{"compound": "Al", "space_group": "Fm3̄m", "system": "cleavage along a (111) plane doped with Rh at Al sites, 3.63 Rh per nm² or 1 per 4 primitive cells of the plane, neutral cell, cut between atomic planes 2.30 Å apart", "method": "r2SCAN", "rigid decohesion energy at an opening of 2.2 Å [J/m²]": 1.889, "unrelaxed cleavage energy at full separation [J/m²]": 2.105}
{"compound": "Cu", "space_group": "Fm-3m", "system": "cleavage on the (111) plane, cut between atomic planes 2.06 Å apart", "method": "r2SCAN", "rigid decohesion energy at an opening of 1.4 Å [J/m²]": 2.325, "rigid decohesion energy at an opening of 1.9 Å [J/m²]": 2.722, "rigid decohesion energy at an opening of 2.6 Å [J/m²]": 2.996, "rigid decohesion energy at an opening of 3.6 Å [J/m²]": 3.117, "unrelaxed cleavage energy at full separation [J/m²]": 3.150}